Computed values

Crystal  Symmetry  System  Theory  Remark  Direct MPE electron capture cross section at room temperature (initial charge 0) [cm²]
monoclinic HfO2  P21/c, #14  Zr(Hf)-H(i) complex, net spin 1 μB at charge 0 and 0 μB at charge -1, in a metastable form at charge 0  r2SCAN + one-dimensional multiphonon theory with HSE06 coupling  one charge is never the lowest (negative U); depends on where the coupling is taken; such values missed their lab check badly, and real capture can be far faster  5.5e-16